Crystal, Symmetry, Theory, Result
Mg4S5O3, "R3, #146", MACE-MPA-0+D3(BJ) (machine-learned potential), VRH shear modulus G 31.84 GPa; E_VRH 83.96 GPa; max. Γ phonon freq. (computed cell) 550.2 1/cm; energy relative to the composition-weighted average of MgO2 and MgS2 in their Pa-3 forms -17.66 meV per atom; VRH Poisson's ratio 0.319; polycrystalline longitudinal sound velocity 6.477 km/s
CuAu-type copper indium sulfide, -, PET-OMAD-S (machine-learned potential), VRH shear modulus G 23.48 GPa; E_VRH 63.62 GPa; relative energy vs. the I-42d polymorph 0.95 meV per atom; VRH Poisson's ratio 0.355; polycrystalline longitudinal sound velocity 4.638 km/s; transverse elastic wave velocity in the polycrystal 2.201 km/s
Hg3ZnSeTe3, "Cm, #8", DFT-r2SCAN, VRH shear modulus G 15.45 GPa; E_VRH 41.46 GPa; VRH Poisson's ratio 0.342; polycrystalline longitudinal sound velocity 2.969 km/s; transverse elastic wave velocity in the polycrystal 1.455 km/s; Debye temperature from elastic constants 153.1 K
Nb2MoO8, "P1, #1", SevenNet-l3i5 (machine-learned potential), VRH shear modulus G 46.03 GPa; E_VRH 122.5 GPa; VRH Poisson's ratio 0.331; polycrystalline longitudinal sound velocity 6.582 km/s; transverse elastic wave velocity in the polycrystal 3.311 km/s; Debye temperature from elastic constants 450.9 K